Computed values

compound	case	method	remark	result
osbornite (NTi)	Mo-for-Ti substitution	r2SCAN	not checked against measurements	elastic dipole P, with P_ij = P δ_ij (positive for expansion of the host) 2.0 eV
one N atom replacing one O atom in amorphous In-Ga-Zn oxide (In:Ga:Zn atomic ratio 1:2:1)	relative to half a molecule each of N2 and O2, electron chemical potential at the CBM, O site with original nearest neighbours Ga at 1.82, 1.87 Å and In at 2.08 Å	r2SCAN	a learned potential made the glass; not checked against measurements, and a related check on crystals missed; one site in one model	E_form, charge state +1 5.89 eV; E_form, charge state -1 4.16 eV